Calculated properties

Hf4 S1 Se7 in No. 8, ε_biax = +1.2% in the (100) plane | MACE-MPA-0+D3(BJ) (machine-learned potential) | strain energy: 2.708 meV atom⁻¹ | mean in-plane stress (negative in compression): 1.498 GPa
Al1 Ga1 In1 N3 in No. 8, -1.2% uniaxial deformation along [100] | PET-MAD-S 1.6 (machine-learned potential) | strain energy: 1.472 meV atom⁻¹ | uniaxial stress (tension positive): -3.145 GPa